Calculated properties

(1 0 1) InPt$_{2}$Sc$_{3}$ surface (P4/mmm), 12.6 Å thick layer by SG4 => N(E) within ~0.2 eV of E$_{F}$ 0.647 states/eV per atom
CuAl4 (R-3m) by PBEsol => N(E) within ~0.2 eV of E$_{F}$ 0.373 states/eV per atom, G$_{H}$ 36.86 GPa, Hill-averaged Young's modulus 97.87 GPa, elastic stiffness coefficient c$_{11}$ 140.8 GPa, elastic stiffness coefficient c$_{12}$ 66.79 GPa, elastic stiffness coefficient c$_{13}$ 68.56 GPa
1T-TiTe$_{2}$ (P$\bar{3}$m1), two-dimensional structure, 2-layer by LDA => N(E) within ~0.2 eV of E$_{F}$ 0.489 states/eV per atom
MgYAl4 (P-3m1), (10-10) surface, 4.8 Å film by HSE06 (remark: doubtful) => N(E) within ~0.2 eV of E$_{F}$ 0.424 states/eV per atom
(1 0 0) Cu$_{2}$Y$_{2}$Mg surface (P4/mbm), 11.4 Å thick layer by r2SCAN (remark: doubtful) => N(E) within ~0.2 eV of E$_{F}$ 0.787 states/eV per atom
Rh$_{2}$Mg, thin film exposing the (10$\bar{1}$0) face, t ≈ 13 Å, outermost Mg atoms replaced with In by HSE06 => N(E) within ~0.2 eV of E$_{F}$ 0.428 states/eV per atom
(1 1 0) NiNbTa surface (Fmmm), 8.4 Å thick layer by PBEsol => N(E) within ~0.2 eV of E$_{F}$ 1.037 states/eV per atom
MnAl2 (Fddd) by LDA => N(E) within ~0.2 eV of E$_{F}$ 0.438 states/eV per atom, near-E$_{F}$ spin polarization -74.94 %, largest local magnetic moment (spin contribution) 1.089 μ_B
YCaO$_{4}$ (Cm) by HSE06 => N(E) within ~0.2 eV of E$_{F}$ 0.480 states/eV per atom
(0 1 0) Sc$_{3}$SiSe$_{2}$ surface (C2/c), 17.2 Å thick layer by r2SCAN+SOC => N(E) within ~0.2 eV of E$_{F}$ 0.390 states/eV per atom
(1 0 0) GaRhO$_{4}$ surface (I4$_{1}$md), 9.5 Å thick layer by PBEsol => N(E) within ~0.2 eV of E$_{F}$ 0.850 states/eV per atom
(10$\bar{1}$0) SnRh$_{3}$ surface (P6$_{3}$/mmc), 9.6 Å thick layer by r2SCAN+SOC => N(E) within ~0.2 eV of E$_{F}$ 0.816 states/eV per atom
Al$_{2}$MoNb$_{3}$C$_{2}$ (P3m1) by PBEsol => N(E) within ~0.2 eV of E$_{F}$ 0.388 states/eV per atom, G$_{H}$ 125.0 GPa, Hill-averaged Young's modulus 307.5 GPa, elastic stiffness coefficient c$_{11}$ 342.9 GPa, elastic stiffness coefficient c$_{12}$ 94.38 GPa, elastic stiffness coefficient c$_{13}$ 131.8 GPa
AlZn$_{2}$Ca$_{4}$ (R$\bar{3}$m) by LDA => N(E) within ~0.2 eV of E$_{F}$ 0.748 states/eV per atom, G$_{H}$ 18.26 GPa, Hill-averaged Young's modulus 46.79 GPa, elastic stiffness coefficient c$_{11}$ 62.05 GPa, elastic stiffness coefficient c$_{12}$ 35.52 GPa, elastic stiffness coefficient c$_{13}$ 14.76 GPa
ScSbSe (P4/nmm) by SCAN+rVV10 => N(E) within ~0.2 eV of E$_{F}$ 0.426 states/eV per atom
Cu$_{2}$P, thin film exposing the (111) face, t ≈ 12 Å, outermost Cu atoms replaced with Pd by HSE06 => N(E) within ~0.2 eV of E$_{F}$ 0.407 states/eV per atom
CaMnNiP2 (I-4m2, No. 119), (100) slab, 5.7 Å slab by HSE06 => N(E) within ~0.2 eV of E$_{F}$ 0.238 states/eV per atom, near-E$_{F}$ spin polarization -13.98 %, largest local magnetic moment (spin contribution) 3.672 μ_B
(1 0 0) Zn$_{3}$Ni$_{2}$Pd$_{2}$ surface (R$\bar{3}$m), 10.0 Å thick layer by r2SCAN => N(E) within ~0.2 eV of E$_{F}$ 0.520 states/eV per atom
(1 0 0) ordered Zr$_{0.5}$Ti$_{1.5}$Ge surface (I4mm), 3.7 Å thick layer by HSE06 => N(E) within ~0.2 eV of E$_{F}$ 0.693 states/eV per atom
(11$\bar{2}$0) ordered Ba$_{0.75}$Ca$_{0.25}$ surface (P$\bar{6}$m2), 6.3 Å thick layer by HSE06 (remark: doubtful: a label or description may not fit the structure that was computed) => N(E) within ~0.2 eV of E$_{F}$ 1.250 states/eV per atom
(0 0 1) Mo$_{5}$WNb$_{6}$ surface (Immm), 6.8 Å thick layer by LDA => N(E) within ~0.2 eV of E$_{F}$ 1.219 states/eV per atom
TaGeTe$_{4}$ (Cmc2$_{1}$), two-dimensional structure, 2-layer by MS-PBEl => N(E) within ~0.2 eV of E$_{F}$ 0.440 states/eV per atom
CuGe$_{2}$As$_{3}$ (Imm2) by PBEsol => N(E) within ~0.2 eV of E$_{F}$ 0.117 states/eV per atom
In$_{5}$Rh$_{2}$Ba (Immm) by OFR2 => N(E) within ~0.2 eV of E$_{F}$ 0.515 states/eV per atom